TiC₂O₆ (space group P2₁/c, monoclinic), substitutional Bi on the Ti site (Bi_Ti), 1/4 substitution | GW (G₀W₀@r²SCAN) | computed maximum bandgap in the neighbourhood of the Fermi energy: 1.885 eV | computed energy gap between occupied and unoccupied states: 1.446 eV
CuI (copper iodide) (space group P3̄m1, trigonal), substitutional Te on the I site (Te_I), 1/18 substitution | B3LYP (remark: doubtful: the k-mesh, or the interpolation on it, may be too coarse) | computed maximum bandgap in the neighbourhood of the Fermi energy: 2.118 eV [observed: undoped CuI (F-43m): band gap 2.95 eV (298 K)]
BiRhF₆ (space group R3̄, rhombohedral), substitutional Hf on the Bi site (Hf_Bi), 1/4 substitution | HSE | computed maximum bandgap in the neighbourhood of the Fermi energy: 2.243 eV | computed energy gap between occupied and unoccupied states: 0.000 eV | cell spin magnetic moment: 1 μ_B | highest spin moment of any atom: 0.266 μ_B
Y₆ScAlN₈ (space group R3̄m, rhombohedral), neutral vacancy on the Y sublattice (V_Y) (site 3 of 3), 48-atom simulation cell | B3LYP (remark: doubtful: the moment doesn't fit the electron count, so bands are partly filled on this k-mesh) | computed maximum bandgap in the neighbourhood of the Fermi energy: 0.303 eV | computed energy gap between occupied and unoccupied states: 0.000 eV | cell spin magnetic moment: 2 μ_B | highest spin moment of any atom: 0.570 μ_B